Calculated properties

BaAg2InSn in Imm2 | DFT-LDA (remark: doubtful: it includes the strain energy of another functional's geometry) | E_f: -0.33 eV per atom
Au3SbSeTe3 in R3m | DFT (PBEsol) | E_f: 0.03 eV per atom
HfTi2SiO8 in Cmm2 | HSE06 hybrid DFT | E_f: -3.10 eV per atom
Al4Si in I4/m | TPSS | E_f: 0.07 eV per atom
PtSnS in Pca2_1 | r2SCAN meta-GGA | E_f: -0.67 eV per atom
Zr3Si4C7 in R3m | r2SCAN+rVV10+SOC | E_f: -0.14 eV per atom
NiRu in P4/mmm | PET-OMat-S (machine-learned potential) | E_f: 0.17 eV per atom
Zr3Ga in Pmmn | r2SCAN meta-GGA | E_f: -0.31 eV per atom
AgPdGa in P-6m2 | r2SCAN meta-GGA | E_f: -0.31 eV per atom
AgNa2LaI6 in R3 | WC | E_f: -1.38 eV per atom
SbGaSSe2 in R3m | PET-OMat-S+D3(BJ) (machine-learned potential) | E_f: -0.42 eV per atom
Cs2TiBr4Cl2 in I4/mmm | r2SCAN meta-GGA | E_f: -1.97 eV per atom
Na2PbBr4 in Cmmm | DFT-LDA | E_f: -1.52 eV per atom
Rb3Sc2AlSb3H3 in R3 | DFT-LDA | E_f: -0.45 eV per atom
GeCl4 (germanium tetrachloride) in I-42m | DFT-LDA | E_f: -1.11 eV per atom
Y2Zn2NiPtGe4 in C222 | WC (remark: doubtful: it includes the strain energy of another functional's geometry) | E_f: -0.66 eV per atom
YSc3O8 in Cm | DFT (PBEsol) | E_f: -2.98 eV per atom
La3FeSn in P4mm | AM05 | E_f: -0.34 eV per atom
Rb2TlInBr4 in P2/m | optB88-vdW | E_f: -1.56 eV per atom
In2AlAs3 in C222_1 | optB86b-vdW (remark: doubtful: it includes the strain energy of another functional's geometry) | E_f: -0.28 eV per atom
Y3IrNi2Al3 in P-62m | PET-OMat-S (machine-learned potential) | E_f: -0.70 eV per atom
CaIn2PbBr6 in R3 | r2SCAN+SOC | E_f: -1.37 eV per atom
TaGe in P-6m2 | DFT (PBEsol) | E_f: -0.20 eV per atom
SnSi2Ge in Imm2 | PET-OMat-S (machine-learned potential) | E_f: 0.13 eV per atom